Calculated properties

PBE gives monoclinic ordered Ge0.5Si0.5O2 in P2_1 a calculated widest gap near the Fermi level of 3.972 eV and a calculated gap between filled and empty levels of 3.972 eV.